Simulation summary

crystal, symmetry, method, average frequency weighted by the Cs partial VDOS [cm^-1], average frequency weighted by the I partial VDOS [cm^-1]
CsI3, Pnma, r2SCAN+rVV10, 53, 68